Computed values

We ran transition-state theory on ωB97M-V//r2SCAN+rVV10 with a CCSD(T) cluster correction on the etch step (*Si)GeCl3 + HF(g) → *SiH + GeCl3F(g) (HF breaking the last Ge-Si back bond) on Si(111), with one H on each top Si atom (1.15 nm² cell) (remark: r2SCAN+rVV10 missed its lab check on barriers) and found that its common logarithm of the reaction frequency per free site in s⁻¹ at 25 °C, gas supplied at 1 Torr is -38.1, its common logarithm of the reaction frequency per free site in s⁻¹ at 250 °C, gas supplied at 1 Torr is -20.5, its common logarithm of the reaction frequency per free site in s⁻¹ at 600 °C, gas supplied at 1 Torr is -11.1, its lg(k/s⁻¹) at 25 °C, reactant already adsorbed is -32.1 and its lg(k/s⁻¹) at 250 °C, reactant already adsorbed is -13.4.
When the etch step (*O)3Si(OH) + HI(g) → (*O)3SiI + H2O(g) (HI replacing OH) on a-SiO2 with 4.1 OH/nm² (Si site with initial Si–O bond lengths of 1.59, 1.61, 1.64 and 1.65 Å, cell area 1.45 nm²) is calculated with transition-state theory on ωB97M-V//r2SCAN+rVV10 (remark: r2SCAN+rVV10 missed its lab check on barriers; a lower path may exist; one patch of a glass that a learned potential made; one site of one small amorphous model; the surface is metastable, as it has a lower form), the common logarithm of the reaction frequency per free site in s⁻¹ at 25 °C, gas supplied at 1 Torr is -20.8, the common logarithm of the reaction frequency per free site in s⁻¹ at 250 °C, gas supplied at 1 Torr is -10.7, the common logarithm of the reaction frequency per free site in s⁻¹ at 600 °C, gas supplied at 1 Torr is -5.3, the lg(k/s⁻¹) at 25 °C, reactant already adsorbed is -14.6, the lg(k/s⁻¹) at 250 °C, reactant already adsorbed is -2.8 and the lg(k/s⁻¹) at 600 °C, reactant already adsorbed is 3.5.
When the reaction SiH4(g) → SiH3* + H* (dissociative adsorption) at the two atoms of one dimer (bare Ge and bare Ge) on bare Si(001)-2×1 surface (2.36 nm² surface cell) is calculated with transition-state theory on HSE06-D3(BJ)//r2SCAN+rVV10 (remark: r2SCAN+rVV10 missed its lab check on barriers), the log10 of the number of barrier crossings per second per free site from the gas at 1 Torr, 400 °C is 1.8, the log10 of the number of barrier crossings per second per free site from the gas at 1 Torr, 600 °C is 2.2, the log10 of the number of barrier crossings per second per free site from the gas at 1 Torr, 800 °C is 2.5, the log10 of the number of barrier crossings per second per free site from the gas at 1 Torr, 1000 °C is 2.7, the common logarithm of the rate constant in s⁻¹ for the adsorbed reactant to cross the barrier at 400 °C is 7.6 and the common logarithm of the rate constant in s⁻¹ for the adsorbed reactant to cross the barrier at 600 °C is 8.7.